Calculated properties

According to HSE06, N$_\text{O}$ in anatase (titanium dioxide) (net spin 1 μB at charge +2 and 0 μB at charge +1, in a metastable form at charge +2) (remark: one charge is never the lowest (negative U); such values missed their lab check) has a reorganization energy in charge state +2, from the optimized geometry of charge state +1 of 1.34 eV, an electron–phonon coupling strength (Huang–Rhys factor) in charge state +2, from the geometry of charge state +1 of 36, an effective harmonic phonon energy of the q = +2 potential energy curve in the +2/+1 configuration coordinate diagram of 33 meV, a reorganization energy in charge state +1, from the optimized geometry of charge state +2 of 1.25 eV, an electron–phonon coupling strength (Huang–Rhys factor) in charge state +1, from the geometry of charge state +2 of 33 and an effective harmonic phonon energy of the q = +1 potential energy curve in the +2/+1 configuration coordinate diagram of 33 meV.
According to r²SCAN, Ni$_\text{Al}$ in α-aluminum oxide (R-3c) (net spin 0 μB at charge +1 and 1 μB at charge 0) (remark: such values missed their lab check) has a reorganization energy in charge state +1, from the optimized geometry of charge state 0 of 0.98 eV, an electron–phonon coupling strength (Huang–Rhys factor) in charge state +1, from the geometry of charge state 0 of 13, an effective harmonic phonon energy of the q = +1 potential energy curve in the +1/0 configuration coordinate diagram of 66 meV, a reorganization energy in charge state 0, from the optimized geometry of charge state +1 of 1.10 eV, an electron–phonon coupling strength (Huang–Rhys factor) in charge state 0, from the geometry of charge state +1 of 14 and an effective harmonic phonon energy of the q = 0 potential energy curve in the +1/0 configuration coordinate diagram of 69 meV.
At the HISS level, Sn$_\text{Ga}$–Zn$_\text{Ga}$ in InGaZnO$_4$ (IGZO) (P2/m) (with its cations ordered, net spin 1 μB at charge +1 and 0 μB at charge 0) (remark: from an extrapolated curve; such values missed their lab check) shows a reorganization energy in charge state +1, from the optimized geometry of charge state 0 of 1.12 eV and an electron–phonon coupling strength (Huang–Rhys factor) in charge state +1, from the geometry of charge state 0 of 36.
At the DD-r2SCAN level, C$_\text{O}$ in monoclinic zirconium dioxide (on the O site with 3 Zr neighbours at a mean 2.09 Å, net spin 2 μB at charge +2 and 1 μB at charge +1, in a metastable form at charge +2) (remark: one charge is never the lowest (negative U); such values missed their lab check) shows a reorganization energy in charge state +2, from the optimized geometry of charge state +1 of 1.03 eV, an electron–phonon coupling strength (Huang–Rhys factor) in charge state +2, from the geometry of charge state +1 of 23, an effective harmonic phonon energy of the q = +2 potential energy curve in the +2/+1 configuration coordinate diagram of 38 meV, a reorganization energy in charge state +1, from the optimized geometry of charge state +2 of 0.98 eV, an electron–phonon coupling strength (Huang–Rhys factor) in charge state +1, from the geometry of charge state +2 of 22 and an effective harmonic phonon energy of the q = +1 potential energy curve in the +2/+1 configuration coordinate diagram of 38 meV.
At the HSE06 level, N$_\text{B}$ in c-boron nitride (net spin 0 μB at charge 0 and 1 μB at charge -1) (remark: a lower electronic state was found; from an extrapolated curve; such values missed their lab check) shows a reorganization energy in charge state -1, from the optimized geometry of charge state 0 of 2.34 eV and an electron–phonon coupling strength (Huang–Rhys factor) in charge state -1, from the geometry of charge state 0 of 29.
At the HSE06 level, Vac$_\text{Ti}$ in tetragonal STO (net spin 0 μB at charge 0 and 1 μB at charge -1, in a metastable form at charge 0) (remark: a lower electronic state was found; one charge is never the lowest (negative U); one charge would lose its carrier to a band; depends on the cell's size; may include a distortion of the host itself; such values missed their lab check) shows a reorganization energy in charge state 0, from the optimized geometry of charge state -1 of 0.89 eV, an electron–phonon coupling strength (Huang–Rhys factor) in charge state 0, from the geometry of charge state -1 of 36, an effective harmonic phonon energy of the q = 0 potential energy curve in the 0/-1 configuration coordinate diagram of 18 meV, a reorganization energy in charge state -1, from the optimized geometry of charge state 0 of 1.27 eV, an electron–phonon coupling strength (Huang–Rhys factor) in charge state -1, from the geometry of charge state 0 of 42 and an effective harmonic phonon energy of the q = -1 potential energy curve in the 0/-1 configuration coordinate diagram of 25 meV.
According to HISS, Ge$_\text{Si}$–Vac$_\text{C}$ in 4H-silicon carbide (P6$_3$mc) (on the hexagonal site of Si and the quasi-cubic site of C, net spin 0 μB at charge 0 and 1 μB at charge -1, in a metastable form at charge -1) (remark: such values missed their lab check) has a reorganization energy in charge state 0, from the optimized geometry of charge state -1 of 0.62 eV, an electron–phonon coupling strength (Huang–Rhys factor) in charge state 0, from the geometry of charge state -1 of 16, an effective harmonic phonon energy of the q = 0 potential energy curve in the 0/-1 configuration coordinate diagram of 34 meV, a reorganization energy in charge state -1, from the optimized geometry of charge state 0 of 0.57 eV, an electron–phonon coupling strength (Huang–Rhys factor) in charge state -1, from the geometry of charge state 0 of 16 and an effective harmonic phonon energy of the q = -1 potential energy curve in the 0/-1 configuration coordinate diagram of 33 meV.
According to r²SCAN, Bi$_\text{Si}$–Pt$_\text{Si}$ in Si (silicon) (net spin 0 μB at charge +1 and 1 μB at charge 0) (remark: the spin is unsure; such values missed their lab check) has a reorganization energy in charge state +1, from the optimized geometry of charge state 0 of 0.14 eV, an electron–phonon coupling strength (Huang–Rhys factor) in charge state +1, from the geometry of charge state 0 of 12, an effective harmonic phonon energy of the q = +1 potential energy curve in the +1/0 configuration coordinate diagram of 12 meV and an effective harmonic phonon energy of the q = 0 potential energy curve in the +1/0 configuration coordinate diagram of 11 meV.
At the r²SCAN level, Zr on Y's site in cubic Y2O3 (Ia-3) (on the Y site with 6 O neighbours at a mean 2.28 Å, net spin 1 μB at charge 0 and 0 μB at charge -1, in a metastable form at charge 0) (remark: from an extrapolated curve; such values missed their lab check) shows a reorganization energy in charge state -1, from the optimized geometry of charge state 0 of 0.82 eV and an electron–phonon coupling strength (Huang–Rhys factor) in charge state -1, from the geometry of charge state 0 of 24.
At the r²SCAN level, N$_\text{i}$ in bixbyite indium(III) oxide (Ia-3) (net spin 2 μB at charge +1 and 1 μB at charge 0) (remark: from an extrapolated curve; such values missed their lab check) shows a reorganization energy in charge state 0, from the optimized geometry of charge state +1 of 1.10 eV and an electron–phonon coupling strength (Huang–Rhys factor) in charge state 0, from the geometry of charge state +1 of 27.
According to HISS, Si$_\text{Al}$–Vac$_\text{Al}$ in AlN (aluminum nitride) (net spin 1 μB at charge -1 and 0 μB at charge -2, in a metastable form at charge -1) (remark: such values missed their lab check) has a reorganization energy in charge state -1, from the optimized geometry of charge state -2 of 0.90 eV, an electron–phonon coupling strength (Huang–Rhys factor) in charge state -1, from the geometry of charge state -2 of 14, an effective harmonic phonon energy of the q = -1 potential energy curve in the -1/-2 configuration coordinate diagram of 58 meV, a reorganization energy in charge state -2, from the optimized geometry of charge state -1 of 0.94 eV, an electron–phonon coupling strength (Huang–Rhys factor) in charge state -2, from the geometry of charge state -1 of 14 and an effective harmonic phonon energy of the q = -2 potential energy curve in the -1/-2 configuration coordinate diagram of 62 meV.
At the DD-r2SCAN level, N$_\text{O}$ in rhombohedral perovskite LAO (net spin 1 μB at charge 0 and 0 μB at charge -1) (remark: such values missed their lab check) shows a reorganization energy in charge state 0, from the optimized geometry of charge state -1 of 1.06 eV, an electron–phonon coupling strength (Huang–Rhys factor) in charge state 0, from the geometry of charge state -1 of 28, an effective harmonic phonon energy of the q = 0 potential energy curve in the 0/-1 configuration coordinate diagram of 31 meV, a reorganization energy in charge state -1, from the optimized geometry of charge state 0 of 1.12 eV, an electron–phonon coupling strength (Huang–Rhys factor) in charge state -1, from the geometry of charge state 0 of 29 and an effective harmonic phonon energy of the q = -1 potential energy curve in the 0/-1 configuration coordinate diagram of 32 meV.
At the DD-r2SCAN level, Cl on S's site in 2H-WS2 (P63/mmc) (net spin 0 μB at charge +1 and 1 μB at charge 0) (remark: from an extrapolated curve; such values missed their lab check) shows a reorganization energy in charge state 0, from the optimized geometry of charge state +1 of 0.15 eV and an electron–phonon coupling strength (Huang–Rhys factor) in charge state 0, from the geometry of charge state +1 of 9.3.
According to HISS, Mn$_\text{Sn}$ in rutile tin dioxide (net spin 3 μB at charge 0 and 4 μB at charge -1) (remark: such values missed their lab check) has a reorganization energy in charge state 0, from the optimized geometry of charge state -1 of 1.19 eV, an electron–phonon coupling strength (Huang–Rhys factor) in charge state 0, from the geometry of charge state -1 of 21, an effective harmonic phonon energy of the q = 0 potential energy curve in the 0/-1 configuration coordinate diagram of 52 meV, a reorganization energy in charge state -1, from the optimized geometry of charge state 0 of 1.28 eV, an electron–phonon coupling strength (Huang–Rhys factor) in charge state -1, from the geometry of charge state 0 of 24 and an effective harmonic phonon energy of the q = -1 potential energy curve in the 0/-1 configuration coordinate diagram of 48 meV.
According to r2SCAN with HSE06 band edges, Fe on Ge's site in zinc-blende GeSi (F-43m) (remark: unreliable, as a larger cell changes the relaxation energy greatly; this method missed its lab check on levels) has an E$_{rel}$ (h⁺ capture at q = -1) of 0.21 eV.
At the HSE06 level, Ni$_\text{B}$ in zincblende boron arsenide (net spin 3 μB at charge 0 and 2 μB at charge -1) (remark: such values missed their lab check) shows a reorganization energy in charge state 0, from the optimized geometry of charge state -1 of 0.16 eV, an electron–phonon coupling strength (Huang–Rhys factor) in charge state 0, from the geometry of charge state -1 of 8.8, an effective harmonic phonon energy of the q = 0 potential energy curve in the 0/-1 configuration coordinate diagram of 19 meV, a reorganization energy in charge state -1, from the optimized geometry of charge state 0 of 0.16 eV, an electron–phonon coupling strength (Huang–Rhys factor) in charge state -1, from the geometry of charge state 0 of 8.7 and an effective harmonic phonon energy of the q = -1 potential energy curve in the 0/-1 configuration coordinate diagram of 18 meV.
According to HISS, Al$_\text{Si}$–Sn$_\text{Si}$ in quartz (silica) (P3$_2$21) (net spin 2 μB at charge +1 and 1 μB at charge 0, in a metastable form at charge 0) (remark: from an extrapolated curve; such values missed their lab check) has a reorganization energy in charge state +1, from the optimized geometry of charge state 0 of 1.35 eV and an electron–phonon coupling strength (Huang–Rhys factor) in charge state +1, from the geometry of charge state 0 of 39.
At the HISS level, C on O's site next to Si on Hf's site in monoclinic HfO2 (P21/c) (on the O site with 4 Hf neighbours at a mean 2.20 Å, net spin 1 μB at charge -1 and 0 μB at charge -2) (remark: one charge is never the lowest (negative U); such values missed their lab check) shows a reorganization energy in charge state -1, from the optimized geometry of charge state -2 of 1.15 eV, an electron–phonon coupling strength (Huang–Rhys factor) in charge state -1, from the geometry of charge state -2 of 30, an effective harmonic phonon energy of the q = -1 potential energy curve in the -1/-2 configuration coordinate diagram of 32 meV, a reorganization energy in charge state -2, from the optimized geometry of charge state -1 of 1.15 eV, an electron–phonon coupling strength (Huang–Rhys factor) in charge state -2, from the geometry of charge state -1 of 29 and an effective harmonic phonon energy of the q = -2 potential energy curve in the -1/-2 configuration coordinate diagram of 33 meV.
At the HISS level, C$_\text{O}$–Vac$_\text{O}$ in beta-gallium(III) oxide (C2/m) (on the O site with 3 Ga neighbours at a mean 1.91 Å and the O site with 4 Ga neighbours at a mean 2.01 Å, net spin 0 μB at charge 0 and 1 μB at charge -1) (remark: one charge is never the lowest (negative U); from an extrapolated curve; such values missed their lab check) shows a reorganization energy in charge state -1, from the optimized geometry of charge state 0 of 2.70 eV.
At the r²SCAN level, N on O's site in HfZrO4 (Pc) (on the O site with 1 Hf + 2 Zr neighbours at a mean 2.11 Å, net spin 0 μB at charge +3 and 1 μB at charge +2, in a metastable form at charge +2) (remark: it has rearranged away from the named sites; such values missed their lab check) shows a reorganization energy in charge state +2, from the optimized geometry of charge state +3 of 3.41 eV.
According to HSE06, Mg$_\text{Si}$–Si$_\text{N}$ in beta-silicon nitride (P6$_3$/m) (on the N site with 3 Si neighbours at a mean 1.74 Å, net spin 1 μB at charge -2 and 0 μB at charge -3) (remark: the pair isn't bound at some charges; such values missed their lab check) has a reorganization energy in charge state -2, from the optimized geometry of charge state -3 of 1.15 eV, an electron–phonon coupling strength (Huang–Rhys factor) in charge state -2, from the geometry of charge state -3 of 27, an effective harmonic phonon energy of the q = -2 potential energy curve in the -2/-3 configuration coordinate diagram of 37 meV, a reorganization energy in charge state -3, from the optimized geometry of charge state -2 of 1.11 eV, an electron–phonon coupling strength (Huang–Rhys factor) in charge state -3, from the geometry of charge state -2 of 23 and an effective harmonic phonon energy of the q = -3 potential energy curve in the -2/-3 configuration coordinate diagram of 42 meV.
At the r²SCAN level, C$_\text{O}$ in MgO (magnesium oxide) (net spin 1 μB at charge +3 and 2 μB at charge +2, in a metastable form at charge +3) (remark: it has rearranged away from the named sites; one charge is never the lowest (negative U); such values missed their lab check) shows a reorganization energy in charge state +2, from the optimized geometry of charge state +3 of 2.35 eV.
According to HISS, Ti on Zn's site in zinc-blende ZnS (F-43m) (net spin 1 μB at charge +1 and 2 μB at charge 0) (remark: such values missed their lab check) has a reorganization energy in charge state +1, from the optimized geometry of charge state 0 of 0.45 eV, an electron–phonon coupling strength (Huang–Rhys factor) in charge state +1, from the geometry of charge state 0 of 13, an effective harmonic phonon energy of the q = +1 potential energy curve in the +1/0 configuration coordinate diagram of 32 meV, a reorganization energy in charge state 0, from the optimized geometry of charge state +1 of 0.44 eV, an electron–phonon coupling strength (Huang–Rhys factor) in charge state 0, from the geometry of charge state +1 of 13 and an effective harmonic phonon energy of the q = 0 potential energy curve in the +1/0 configuration coordinate diagram of 32 meV.
At the HSE06 level, Cd$_\text{Ga}$–Cd$_\text{Ga}$ in GaN (gallium nitride) (net spin 2 μB at charge 0 and 1 μB at charge -1) (remark: from an extrapolated curve; such values missed their lab check) shows a reorganization energy in charge state 0, from the optimized geometry of charge state -1 of 0.22 eV and an electron–phonon coupling strength (Huang–Rhys factor) in charge state 0, from the geometry of charge state -1 of 4.5.